Calculated properties

r2SCAN meta-GGA gives Co substituting for Si at the coincidence interface of tetragonal MoSi2(110) with Ti-terminated TiN(111) (1 solute per 0.71 nm², 4:9 surface unit cell match, twist angle 0.1°, TiN strain 0.9% and 0.6%) (remark: not checked against measurements; an idealized interface, with no sites tried inside the TiN; the conductor would break within itself first) a surface segregation energy of a substitutional solute from bulk MoSi2 onto the MoSi2 fracture surface (< 0 when bound) of -1.59 eV. r2SCAN meta-GGA gives P substituting for Si at the coincidence interface of tetragonal MoSi2(110) with β-Si3N4(0001) (one solute atom per 0.53 nm², matched at 3:1 surface cells, rotated by 29.9°, Si3N4 strained by 3.1% and 2.8%) (remark: not checked against measurements; an idealized interface, with no sites tried inside the Si3N4; the fracture surfaces are metastable) a surface segregation energy of a substitutional solute from bulk MoSi2 onto the MoSi2 fracture surface (< 0 when bound) of -0.44 eV.